Computed values

We ran DFT-PBEsol on NaMg2AlS4 (I-42m) (-1.2% biaxial strain in the (100) plane) and found that its lowest ω_opt(Γ) (< 0 if imaginary) is 105.4 cm⁻¹, its one-third of the trace of the high-frequency dielectric tensor is 4.155 and its mean long-wavelength refractive index is 2.038.
We ran DFT (r2SCAN) on Nb6InSn (Pm-3) (-1% uniaxial strain along [001]) and found that its average DOS within approximately ±0.2 eV of the Fermi level is 1.406 states/eV per atom, its strain-induced change in total energy is 0.404 meV/atom and its σ (uniaxial, tension positive) is -1.169 GPa.